DFT results

At the RPBE on r²SCAN geometries level, Mn hopping between interstitial positions in Pd₂Si [P-62m, hexagonal] (remark: not checked against measurements) shows a migration barrier (within the (001) plane) of 2.75 eV, a upper bound on the migration barrier (in all three dimensions) of 3.07 eV and a solution energy at the highest saddle (against bulk Mn) of 3.23 eV. According to r2SCAN, Ar hopping between interstitial positions in anatase (TiO₂) (path: the lowest for long-range travel, charge 0) (remark: not checked against measurements) has a migration barrier of 0.60 eV. According to RPBE on r²SCAN geometries, Re migration by the interstitial mechanism in Ta5N6 [P63/mcm] (remark: not checked against measurements; a lower path may be missing; may be a little too low, as the path may rely on the cell's periodic images) has a migration barrier (within the (001) plane) of 3.40 eV, a upper bound on the migration barrier (in all three dimensions) of 4.69 eV and a solution energy at the highest saddle (against bulk Re) of 8.02 eV. According to r2SCAN, vacancy-mediated Os diffusion in W [Pm-3n, cubic] (substituting for W, as a complex with a vacant W site) (remark: not checked against measurements) has a migration barrier (in all three dimensions) of 3.67 eV, a top of the highest hop in which the guest moves (above the lowest guest-vacancy pair) of 3.67 eV and a solute-vacancy binding energy (positive if they attract) of 0.24 eV. At the optB86b-vdW on r²SCAN geometries level, Na hopping between interstitial positions in TiC [Fm-3m, cubic] (remark: not checked against measurements) shows a migration barrier (in all three dimensions) of 3.14 eV, a solution energy at the highest saddle (against bulk Na) of 10.42 eV, an energy of the true interstitial above the lowest form, where it takes a host atom's site of 2.44 eV and a migration barrier as a true interstitial, never resting on a host atom's site of 0.78 eV. At the PBEsol on r²SCAN geometries level, vacancy-mediated Mg diffusion in Hf [P6₃/mmc, hexagonal] (substituting for Hf, as a complex with a vacant Hf site) (remark: not checked against measurements) shows a migration barrier (within the (001) plane) of 0.89 eV, a upper bound on the migration barrier (in all three dimensions) of 1.00 eV, a top of the highest hop in which the guest moves (above the lowest guest-vacancy pair) of 0.83 eV and a solute-vacancy binding energy (positive if they attract) of 0.03 eV. According to RPBE+D4, diffusion of the pair of substitutional S and a vacancy on Al sites in bulk Al3Sc (remark: the same calculation in r2SCAN missed its lab check) has a migration barrier of 1.38 eV. At the RPBE on r²SCAN geometries level, Nb hopping between interstitial positions in TaC [Fm-3m, cubic] (remark: not checked against measurements) shows a migration barrier (in all three dimensions) of 0.39 eV and a solution energy at the highest saddle (against bulk Nb) of 11.81 eV.